Simulation summary

one Cs atom on free-standing monolayer h-BN with a V_B + 3 O complex (single B vacancy, 3 rim atoms replaced by O), at the transition state for crossing the sheet / r2SCAN+rVV10 / shortest Cs-B distance: 2.75 Å / deformation energy of the sheet: 9.40 eV